Simulation summary

rhombohedral BaZnAl2 [R-3m, no. 166], (11-20) face, 8.6 Å slab; r²SCAN+D3(BJ)-ATM; near-Fermi-level density of states (DOS, window half-width ≈ 0.2 eV): 0.570 states/eV per atom
tetragonal TiIrAl5 [P4/mmm, no. 123]; WC; near-Fermi-level density of states (DOS, window half-width ≈ 0.4 eV): 0.444 states/eV per atom
monoclinic NbCuTe2 [P21/m, no. 11]; r2SCAN; mean atomic volume: 22.7 Å³ per atom
orthorhombic NiPS [Pca21, no. 29]; PBEsol; enthalpy of formation: -0.49 eV per atom
trigonal Nb2Si3C5 [P3m1, no. 156], N_C (site 3 of 5), 1 of 20 replaced; r2SCAN; length of lattice vector a: 3.169 Å; unit cell dimension c: 13.62 Å; mean dopant–neighbour distance over the 4 closest atoms: 1.976 Å; relative change in mean atomic volume: -0.425 %
monoclinic HgPb2Br4 [C2/m, no. 12], (001) face, 21.7 Å slab; r2SCAN; ionization potential: 6.72 eV
monoclinic Ta2WMo2Si3 [C2/c, no. 15], V_Si⁰ (next to 4 Mo, 2 Si and 4 Ta), 32-atom simulation cell, with respect to the elemental phases; HSE06 (remark: doubtful: it includes the strain energy of another functional's geometry); formation energy: 2.91 eV
tetragonal GaAl4As2Sb3 [I-4m2, no. 119], (100) face, 6.3 Å slab; HISS; electron affinity: 4.79 eV
Mg2Cd3O5 [Imm2]; SevenNet-0 (machine-learned potential); mean atomic volume: 15.0 Å³ per atom
Ag2Cu3Al, (001) film, about 13 Å thick (on the ordered crystal's own axes), with Co for the outermost Ag; HSE06; computed band-gap energy: 0.00 eV
triclinic AuCuSn2 [P1, no. 1]; r2SCAN; length of lattice vector a: 4.222 Å; length of lattice vector b: 5.343 Å; unit cell dimension c: 11.29 Å
PtCu4 [I4/m], (001) surface, 3.7 Å film; PBEsol; work function φ: 5.06 eV
tetragonal Ir3Ni [P4/mmm, no. 123]; r2SCAN; length of lattice vector a: 2.704 Å; unit cell dimension c: 7.276 Å; crystal density: 19.82 g/cm^3; average nearest-neighbor distance ⟨dNN⟩: 2.609 Å; shortest interatomic contact: 2.579 Å
tetragonal MgCu2GeTe4 [I-42m, no. 121], Cd_Cu, 1 of 8 replaced; HSE06; substitution energy: 0.29 eV
tetragonal V2CoPd [P4/mmm, no. 123]; HSE06; computed band-gap energy: 0.00 eV
Lu2Te3 [R-3], (11-20) surface, 7.3 Å film; PBEsol; electron affinity: 4.01 eV
trigonal BaSbAsO6 [P312, no. 149]; MACE-MPA-0 (machine-learned potential); modulus of rigidity (Hill average): 47.10 GPa; polycrystalline Young's modulus (Hill): 120.8 GPa; stiffness matrix element C11: 221.6 GPa; stiffness matrix element C12: 94.44 GPa; stiffness matrix element C13: 40.84 GPa; stiffness matrix element C33: 109.2 GPa
orthorhombic NpPt [Cmcm, no. 63]; HSE06; near-Fermi-level density of states (DOS, window half-width ≈ 0.2 eV): 0.539 states/eV per atom; spin polarisation in the vicinity of the Fermi level: 16.25 %; maximum atom-resolved spin moment: 3.591 Bohr magnetons
tetragonal BaMg2Sb2 [I4/mmm, no. 139], V_Sb⁰, supercell size: 45 atoms; PBEsol (remark: doubtful); net spin magnetization integrated over the cell: 0.240 Bohr magnetons; maximum atom-resolved spin moment: 0.014 Bohr magnetons
Mg5Zn [P-6m2], (11-20) surface, 7.8 Å film; r2SCAN; surface energy γ: 0.73 J/m²
orthorhombic Cu2SiSe3 [Cmc21, no. 36], (100) face, 5.7 Å slab; r²SCAN+D4; electron affinity: 3.72 eV
rhombohedral Sr2SbBr [R-3m, no. 166]; PBEsol (remark: without LO-TO splitting); highest Γ-point phonon frequency: 137 cm^-1
orthorhombic Sr2Bi3 [Immm, no. 71]; HSE06 (remark: doubtful: it includes the strain energy of another functional's geometry); enthalpy of formation: -0.78 eV per atom
tetragonal Sr2PdIn2Sn4 [I4/mmm, no. 139], Pd_i⁰, supercell size: 36 atoms; HSEsol; near-Fermi-level density of states (DOS, window half-width ≈ 0.4 eV): 0.412 states/eV per atom
monoclinic MgCd5S4Te2 [Cm, no. 8], V_Cd⁰ (site 3 of 5), supercell size: 36 atoms; PBEsol+D3(BJ); computed electronic gap between occupied and empty levels: 0.000 eV
monoclinic CaZnAs [C2/m, no. 12], (010) face, 8.4 Å slab; HSE12s (remark: doubtful: it includes the strain energy of another functional's geometry); surface energy γ: 0.65 J/m²
monoclinic In2B5N7 [Cm, no. 8]; revPBE0; computed widest band gap in the vicinity of the Fermi level: 2.435 eV; computed electronic gap between occupied and empty levels: 2.435 eV
Hg2ZnSe3 [P3m1], Cl substituting for Se (next to 4 Hg), 1 in 12; WC (remark: doubtful: it includes the strain energy of another functional's geometry); substitution energy: 0.10 eV
AsS2, As_S⁰ (next to 1 S) in a sheet, 30-atom supercell, S-rich conditions; PET-OMat-S (machine-learned potential) (remark: doubtful: it relaxed to a cell whose proportions differ from the given one's by over 8%); formation energy: 0.90 eV
Zr2TaS6, neutral Zr vacancy in a sheet, 27-atom cell, from the pure elements; HSE06 (remark: doubtful: it includes the strain energy of another functional's geometry); formation energy: 6.52 eV
monoclinic MgBrAt [C2/m, no. 12], 2D slab, 2-layer; HSE06+D3; ionization potential: 6.36 eV
K2NiF4-type Ca2SiO4 [I4/mmm], Ta substituting for Ca, 1 in 10; HSE06; computed widest band gap in the vicinity of the Fermi level: 3.310 eV; computed electronic gap between occupied and empty levels: 1.924 eV; net spin magnetization integrated over the cell: 3 Bohr magnetons